Simulation summary

SOGGA11 predicts that GaN (+2.4% uniaxial strain along [1-100], other dimensions held) has an energy relative to the unstrained cell of 6.582 meV/atom and a uniaxial stress, positive in tension of 7.895 GPa. SevenNet-0+D3(BJ) (machine-learned potential) gives antifluorite Mg2C (-1.5% biaxial strain in the (001) plane) an energy relative to the unstrained cell of 6.298 meV/atom and a mean in-plane stress, positive in tension of -5.429 GPa. r²SCAN+rVV10 predicts that tetragonal SrMoO4 (+4.5% biaxial strain in the (100) plane) has an energy relative to the unstrained cell of 18.65 meV/atom and a mean in-plane stress, positive in tension of 4.401 GPa. HSEsol gives Pt8NiPd (space group P4/m) (-1.6% biaxial strain in the (001) plane) (remark: doubtful) an energy relative to the unstrained cell of 6.779 meV/atom and a mean in-plane stress, positive in tension of -4.684 GPa.